Q: What does HSE06 hybrid DFT give for a beryllium interstitial (Be_i) in silicon (spin state with total moment 1 μB for defect charge +1 and 0 μB for defect charge 0, metastable form of the defect at charge 0) (remark: such values missed their lab check)?
A: The reorganization energy in charge state +1, from the optimized geometry of charge state 0 is 0.05 eV, the S (q = +1, from the q = 0 geometry) is 1.9, the effective phonon frequency ħΩ for charge state +1 in the +1/0 configuration coordinate diagram is 26 meV, the reorganization energy in charge state 0, from the optimized geometry of charge state +1 is 0.04 eV, the S (q = 0, from the q = +1 geometry) is 1.8 and the effective phonon frequency ħΩ for charge state 0 in the +1/0 configuration coordinate diagram is 24 meV.